Simulation summary

| formula | case | functional | remark | result |
|---|---|---|---|---|
| TiN(100) (clean surface) | reaction [C4H9S]* + Ru(acac)2(CO)2 → [C4H9S]Ru(acac)2(CO)* + CO (Ru(acac)2(CO)2 = bis(acetylacetonato)dicarbonylruthenium) at a full inhibitor layer of butanethiol (bound by BuSH → C4H9S* + ½ H2; 5.6 per nm²), at a gas pressure of 10 Pa, in a 1.78 nm² simulation cell | transition-state theory on rev-vdW-DF2//r2SCAN+rVV10 | not checked against measurements; from a constrained structure, not a true saddle; the reference layer relaxed to a lower form; with estimated vibrations | log10 of the rate constant from the adsorbed state in s⁻¹ at 250 °C -57.1 |
| amorphous HfO2 with 6.7 OH/nm² | reaction [C4H9S]* + ZnEt2 → Et* + [C4H9S]ZnEt (ZnEt2 = diethylzinc) at a full inhibitor layer of butanethiol (bound by BuSH + OH* → C4H9S* + H2O; 3.3 per nm²), at a gas pressure of 10 Pa, in a 1.19 nm² simulation cell | transition-state theory on optB88-vdW//r2SCAN+rVV10 | not checked against measurements; from a constrained structure, not a true saddle; in the adsorbed product the ligand only bridges to the surface; one patch of a glass that a learned potential made; the constraint may raise the top; with estimated vibrations | lg(r_net / s⁻¹) per site, competing pathways excluded, T = 150 °C -7.2; lg(r_net / s⁻¹) per site, competing pathways excluded, T = 250 °C -4.9; lg(r_net / s⁻¹) per site, competing pathways excluded, T = 350 °C -3.4 |